Computed values

| compound | symmetry | functional | remark | largest atomic magnetic moment [μB] | spontaneous magnetization [T] | magnetic energy difference ΔE = E_other − E_FM (lowest-energy other order) [meV per magnetic atom] |
|---|---|---|---|---|---|---|
| Cs2NiO5Rb2 | No. 2 | r²SCAN+U | the magnetic order is undecided | 0.83 | 0.05 | 0.0 |
| perovskite rubidium manganese fluoride | - | PBE | - | 4.17 | 0.00 | -64 |
| NiO6Sr2U | No. 12 | r²SCAN+U | - | 1.69 | 0.00 | -1 |
| FeNa2O3 | No. 70 | r²SCAN+U | - | 3.25 | 0.00 | -71 |